LaYAu2Ge2 (P3m1) by DFT-r2SCAN → maximum ρλ over the transport axes 124 ×10⁻¹⁶ Ω m²
SrMg4Ag (Pmma) by DFT-r2SCAN → maximum ρλ over the transport axes 28.1 ×10⁻¹⁶ Ω m²
Y2Ni3B6 (Cmmm) by DFT-r2SCAN → maximum ρλ over the transport axes 24.8 ×10⁻¹⁶ Ω m², degree of spin polarization of the current 9 %
RuRh2Ga3 (P-3m1) by DFT-r2SCAN → maximum ρλ over the transport axes 21.0 ×10⁻¹⁶ Ω m²
Ca3PdCu8 (R3m) by DFT-r2SCAN → maximum ρλ over the transport axes 21.1 ×10⁻¹⁶ Ω m²
LaZn2Si2 (P4/mmm) by DFT-r2SCAN → maximum ρλ over the transport axes 17.2 ×10⁻¹⁶ Ω m²
Hf3Ti2Al3 (P63/mcm) by DFT-r2SCAN → maximum ρλ over the transport axes 24.3 ×10⁻¹⁶ Ω m²
Hf2Pd2Al (P4/mbm) by DFT-r2SCAN → maximum ρλ over the transport axes 29.6 ×10⁻¹⁶ Ω m²